Calculated properties

DFT (r2SCAN) run on orthorhombic Rb₂NiO₃ (space group Cmcm, No. 63) finished: formation energy per atom = -1.2 eV per atom
DFT (r2SCAN) run on tetragonal ZnBe₂Pd₂S₅ (space group I4̄m2, No. 119) finished: formation energy per atom = -0.8 eV per atom
r2SCANh run on rhombohedral Mg₂ZnMoO₆ (space group R3, No. 146) finished: formation energy per atom = -2.3 eV per atom
DFT (PBE) run on orthorhombic SrNbO₃ finished: formation energy per atom = -2.8 eV per atom
HSE06+D3 run on rhombohedral LuOBr (space group R3̄m, No. 166) finished: formation energy per atom = -3.1 eV per atom
DFT (r2SCAN) run on rhombohedral Ca₂Pd₄Zn₁₃ (space group R3m, No. 160) finished: formation energy per atom = -0.4 eV per atom
DFT (r2SCAN) run on orthorhombic NiMnTiO₄ (space group Imma, No. 74) finished: formation energy per atom = -2.3 eV per atom
DFT (r2SCAN) run on orthorhombic AgCuRu₂O₆ (space group Immm, No. 71) finished: formation energy per atom = -0.9 eV per atom
DFT (PBE) run on LiCaAlF₆ (LiCAF) finished: formation energy per atom = -3.6 eV per atom
r2SCAN+rVV10 run on tetragonal Rb₂WCl₆ (space group I4/mmm, No. 139) finished: formation energy per atom = -1.7 eV per atom; vs experimental value: Rb2WCl6 (Fm-3m): formation enthalpy = -1429 kJ/mol, or -1.646 eV/atom (single crystal, 298 K)
DFT (PBE) run on Rb3OI (space group P63/mmc) finished: formation energy per atom = -1.2 eV per atom
DFT (r2SCAN) run on monoclinic K₂S₂O₇ (space group C2, No. 5) finished: formation energy per atom = -1.8 eV per atom; vs experimental value: K2S2O7 (C2/c): formation enthalpy = -1986.6 kJ/mol (298 K)
DFT (r2SCAN) run on hexagonal Al₃BC₃ (space group P6₃, No. 173) finished: formation energy per atom = -0.1 eV per atom
r2SCAN+U run on MnPd2F6 (space group Pbca) finished: formation energy per atom = -1.9 eV per atom
DFT (r2SCAN) run on cubic Mn₃SiN₄ (space group P4̄3m, No. 215) finished: formation energy per atom = -0.7 eV per atom
r2SCAN+U run on KCrVF6 (space group F-43m) finished: formation energy per atom = -3.1 eV per atom